DFT-r2SCAN run on Al3CuMg3Si2 in #189 finished: nearest neighbours (Al–Si) = 2.55 Å, nearest neighbours (Cu–Al) = 2.56 Å, nearest neighbours (Mg–Cu) = 2.67 Å
DFT-r2SCAN run on Cd3PtO2(BO3)2 in C2/m finished: mean electron effective mass = 7.50 electron masses
DFT-r2SCAN run on IrMoV2 in #123 finished: formation energy = -0.4 eV per atom
r2SCAN+rVV10 shifted to the HSE06 gap run on C12H16FNO4 in #2 finished: refractive index at long wavelengths = 1.66, electronic permittivity = 2.77, refractive index at 589 nm = 1.69, birefringence at long wavelengths = 0.212, birefringence at 589 nm = 0.235, Abbe number = 34
DFT-r2SCAN run on Ti2Co4Al3 in P-3m1 finished: net magnetic moment = 0.5 μB per atom
DFT-r2SCAN run on ZnNi12Sb3 in #123 finished: magnetisation = 0.055 T, spin polarisation at Fermi level = -27 %
DFT-r2SCAN run on Al2Cu3NiZr2 in #156 finished: bulk modulus = 144 GPa
r2SCAN+rVV10 run on vacancy-ordered double perovskite HfCs2I6 finished: mean electron effective mass = 1.20 electron masses
DFT-r2SCAN run on YSc2Fe9 in R-3m finished: volume = 15 Å³ per atom
DFT-r2SCAN run on AlScCa2Se5 in #36 finished: mean Bader charge (Ca) = 1.54 e, mean Bader charge (Sc) = 1.81 e, mean Bader charge (Al) = 2.23 e, mean Bader charge (Se) = -1.42 e
DFT-r2SCAN run on Y4Al in I4/m finished: states at the Fermi level per eV per atom of its element (Y 4d) = 0.75, states at the Fermi level per eV per atom of its element (Al 3p) = 0.33
DFT-r2SCAN run on Sc4YS6 in #63 finished: wavelength (dip in reflectance) = 530 nm, reflectance (dip in reflectance) = 8 %